r2SCAN on HSE06 geometries gives the hydrogen–titanium complex (Hᵢ–Ti_Hf) in ferroelectric orthorhombic hafnium oxide (charge -2, spin 1/2, about C1 symmetry, nucleus: Hf with 7 O at 2.02 to 2.30 Å, 3.72 Å from the atom with the most spin) (remark: the electron may be partly the host's own) a net spin on the atom (in its Voronoi cell) of 0.003 electrons.
r2SCAN on HSE06 geometries predicts that the yttrium–tantalum complex (Y_Zr–Ta_Hf) in HZO (Pc) (polar orthorhombic phase, Hf and Zr in alternate (001) planes, charge +1, spin 1/2, about C1 symmetry, nucleus: Hf with 7 O at 2.09 to 2.26 Å, 2.11 Å from the atom with the most spin) (remark: a lower, rearranged state exists) has a net spin on the atom (in its Voronoi cell) of -0.011 electrons.
PBEsol on HSE06 geometries gives the silicon–silicon complex (Si_C–Si_C) in 4H-silicon carbide (4H polytype, charge +1, spin 1/2, on the hexagonal site of C and the hexagonal site of C, about Cs symmetry, nucleus: Si with 4 C at 1.85 to 1.90 Å, 3.72 Å from the atom with the most spin, mean of 2 alike) a net spin on the atom (in its Voronoi cell) of 0.006 electrons.
DD-PBE0 on HSE06 geometries predicts that In on Si's site next to interstitial Cr in diamond cubic Si (Fd-3m) (charge +1, spin 2, about Cs symmetry, nucleus: Si with 4 Si at 2.33 to 2.41 Å and 1 Cr at 2.56 Å, 2.56 Å from the atom with the most spin) has a net spin on the atom (in its Voronoi cell) of 0.065 electrons.